First-principles data

compound  symmetry  system  method  energy of substitution [eV]
MgCdS2  R-3m, #166  Al-on-Cd substitution (AlCd), 1 of 7 replaced  PBEsol  -0.29
L12 HfRh3  -  Zr-on-Hf substitution (ZrHf), 1 of 8 replaced  PBE  0.20
ZrCu2Cd  Fm-3m  Pd substituting for Cu, 1 in 16  PBE  -0.71
TaWS4  P-3m1  Br substituting for S (site 4 of 4), 1 in 24  r2SCAN+D3(BJ)  -0.04